Computed values

Calculations on Mg on the Ca site (Mg_{Ca}) in CaRuZn (C2/m) (substituted fraction x = 1/12) with r2SCAN+SOC (remark: doubtful: it includes the strain energy of another functional's geometry) yield a ΔE_sub of 0.17 eV. With DSH, we obtain for a neutral O-site vacancy (V_{O}) in KLaO2 (P63/mmc) (simulation box of 32 atoms) a computed maximum gap around the Fermi energy of 4.125 eV and a computed HOMO-LUMO gap of 2.115 eV. With DFT-r2SCAN, we obtain for Te on the Sb site (Te_{Sb}) in Fr3K2AgSb2 (R-3m) (substituted fraction x = 1/8) (remark: doubtful) a ΔE_sub of -0.23 eV. With MACE-MPA-0 (machine-learned potential), we obtain for In on the Nb site (In_{Nb}) (site 1 of 2) in NbRh (Pmma) (substituted fraction x = 1/12) a ΔE_sub of 0.26 eV. Calculations on Au substituting for Hg in Cu2HgSnS4 (I-42m) (1 in 4) with DFT-r2SCAN yield a unit cell dimension a of 5.551 Å, a c of 10.96 Å, an average distance from the dopant site to its 4 nearest neighbors of 2.488 Å and a relative change in volume per atom of -1.087 %. Calculations on P substituting for Ge (site 3 of 5) in Ge5Si2C (Pm) (1 in 20) with DFT-r2SCAN yield a ΔE_sub of 0.81 eV. Calculations on K2AsOF5 (I4mm) with SevenNet-l3i5 (machine-learned potential) yield a formation enthalpy of -2.38 eV/atom. With HSEsol+SOC, we obtain for the (10-10) surface of ScZrIn (P63/mmc) (8.6 Å film) a workfunction of 3.70 eV. With TPSS, we obtain for Mg6GaO8 (Fm-3m) a density of states N(E) averaged over approximately E_F ± 0.4 eV of 0.534 states/eV per atom. With DFT-PBEsol, we obtain for a (100) slab of FrCdP (P4/nmm) (11.2 Å slab) an EA of 2.83 eV. With DFT-r2SCAN, we obtain for NaGaSe2 (I-42d) a hole eff. mass (directional harmonic avg.) of 0.533 m₀, a polycrystalline shear modulus in the Voigt-Reuss-Hill approximation of 8.85 GPa, a Young's modulus E in the Hill approximation of 24.30 GPa, an elastic constant C11 of 66.97 GPa, an elastic constant C12 of 25.55 GPa and an elastic constant C13 of 27.93 GPa. Calculations on In substituting for Hf in a sheet of HfSHBr (1 in 9) with DFT-PBEsol (remark: doubtful) yield a M_tot per cell of 0.497 μB and a largest atomic spin magnetic moment of 0.027 μB. With DFT-PBEsol, we obtain for Pd on the Ir site (Pd_{Ir}) in Mg3Y3Ir2Al (P31m) (substituted fraction x = 1/6) a density of states N(E) averaged over approximately E_F ± 0.4 eV of 0.649 states/eV per atom. Calculations on La2PdIn2 (C2/m) with DFT-HSE06 yield a density of states N(E) averaged over approximately E_F ± 0.2 eV of 0.591 states/eV per atom. Calculations on CrFe2Al (F-43m) with MACE-MPA-0 (machine-learned potential) yield a volume per atom of 12.3 Å^3/atom. Calculations on a (10-10) slab of Sc2PdGa3 (P63/mmc) (13.7 Å slab) with DFT (LDA) yield a density of states N(E) averaged over approximately E_F ± 0.2 eV of 0.850 states/eV per atom. With DFT-r2SCAN, we obtain for Sb substituting for Sn in La5AuSn2 (Pbam) (1 in 8) a density of states N(E) averaged over approximately E_F ± 0.4 eV of 0.929 states/eV per atom. With DFT-HSE06, we obtain for a (001) slab of Sr2Pt2Al3 (C2/m) (6.5 Å slab) (remark: doubtful) a density of states N(E) averaged over approximately E_F ± 0.2 eV of 0.564 states/eV per atom. With DFT-PBEsol, we obtain for a (110) slab of RhNi4 (I4/mmm) (7.2 Å slab) a density of states N(E) averaged over approximately E_F ± 0.2 eV of 1.707 states/eV per atom, a spin polarisation near the Fermi level of -59.58 % and a largest atomic spin magnetic moment of 0.855 μB. Calculations on Cd2SnO4 (Pbam) with evGW@r2SCAN yield a computed maximum gap around the Fermi energy of 1.915 eV and a computed HOMO-LUMO gap of 1.915 eV. With SevenNet-l3i5 (machine-learned potential), we obtain for a neutral Mo-site vacancy (V_{Mo}) (site 3 of 3) in Nb6Mo5Mn (Immm) (pure-element reservoirs, 24-atom supercell) a formation energy E_f of 2.50 eV. Calculations on HfGe5N8 (R-3m) with AM05 yield a computed maximum gap around the Fermi energy of 0.872 eV and a computed HOMO-LUMO gap of 0.872 eV. Calculations on a film, in (11-20) orientation, of LaAg2Zn (roughly 11 angstroms thick, using the ordered phase's crystallographic axes) with DFT (LDA) yield a density of states N(E) averaged over approximately E_F ± 0.2 eV of 0.793 states/eV per atom. Calculations on a (001) slab of alpha-cristobalite silicon dioxide (8.8 Å slab) with DFT (LDA) (remark: doubtful: it includes the strain energy of another functional's geometry) yield a surface formation energy of 2.17 J m⁻². When SiO2 (phase not stated) is measured, the mean surface energy is 0.2577 J/m² (powder, filler surface in air, sum of dispersion and polar components, gravimetric wetting measurement). With DFT-PBEsol, we obtain for a (100) slab of manganese mononitride (MnN) (I4/m) (11.1 Å slab) an average distance from each atom to its closest neighbor of 1.793 Å, a film thickness (nucleus to nucleus) of 9.645 Å and a separation of the closest pair of atoms of 1.764 Å. With DFT-PBEsol, we obtain for a (100) slab of strontium trisulfide (SrS3) (P-421m) (13.3 Å slab) an EA of 4.03 eV. Calculations on neutral Co on the Ti site (Co_{Ti}) in Ti6Co7Al16 (Fm-3m) (simulation box of 29 atoms) with DFT-r2SCAN yield a mean radial shift ⟨Δr⟩ of the defect's first neighbours (negative if inward) of -0.048 Å and a displacement d_max of the most displaced host atom of 0.507 Å. With DFT-PBEsol, we obtain for a neutral interstitial O atom (O_{i}) in In6GaN7 (Imm2) (pure-element reservoirs, 28-atom supercell) a formation energy E_f of 0.36 eV. With DFT-r2SCAN, we obtain for a (110) slab of Co5Si (P4/mmm) (3.6 Å slab) a density of states N(E) averaged over approximately E_F ± 0.2 eV of 0.690 states/eV per atom, a spin polarisation near the Fermi level of -48.90 % and a largest atomic spin magnetic moment of 1.914 μB. Calculations on HfNbMnCo (F-43m) with optB88-vdW yield a density of states N(E) averaged over approximately E_F ± 0.2 eV of 0.690 states/eV per atom, an average Fermi velocity of 2.971 10⁵ m/s, a spin polarisation near the Fermi level of 42.92 % and a largest atomic spin magnetic moment of 0.837 μB. With DFT-r2SCAN, we obtain for a (010) slab of In2PAs (Pmc21) (7.3 Å slab) an EA of 3.91 eV. With DFT-PBEsol, we obtain for CrPt4PdP (P4/mmm) a unit cell dimension a of 3.892 Å and a c of 6.789 Å.